Calculated properties

compound & case & functional & E$_{HOMO}$ (slab, before reaction, vs. vacuum) [eV] & slab conduction band minimum (CBM) including surface states, relative to vacuum, before reaction [eV] & Δμ$_{⊥}$ per cell (initial surface → TS, outward positive) [e Å] \\
\hline
low-cristobalite SiO$_{2}$(101) carrying 4.9 single silanol (≡Si–OH) sites per nm² & etch step (*O)3Ge(OH) + HF(g) → (*O)3GeF + H2O(g) (HF replacing OH; Ge in place of the reacting Si atom), in-plane cell area of 1.63 nm² & r2SCAN+rVV10 & -8.33 & -1.97 & 0.12 \\